Compound & Symmetry & System & Functional & Remark & Result \\
\hline
α-quartz SiO2 & P3221 & Ir on Si's site, charge +2, spin 1/2, about C2 symmetry, nucleus: O with 1 Si at 1.74 Å and 1 Ir at 1.77 Å, 1.77 Å from the atom with the most spin, mean of 2 alike & r2SCAN on HSE06 geometries & in a test radical the isotropic part was over 25% off the all-electron value & ¹⁷O isotropic hyperfine coupling constant -15.1 MHz; ¹⁷O anisotropic hfi parameter (A∥ − a)/2 -21.3 MHz \\
baddeleyite-type hafnium oxide & - & $\mathrm{La_{Hf}}$–$\mathrm{H_{i}}$ center, charge -1, spin 1/2, about C1 symmetry, nucleus: O with 4 Hf at 2.09 to 2.38 Å, 2.18 Å from the atom with the most spin & DD-PBE0 on HSE06 geometries & this charge is never the stable one & ¹⁷O isotropic hyperfine coupling constant -0.28 MHz; ¹⁷O anisotropic hfi parameter (A∥ − a)/2 -5.98 MHz; ¹⁷O quadrupolar coupling constant C$_Q$ 0.95 MHz; Voronoi spin population of the atom 0.077 electrons \\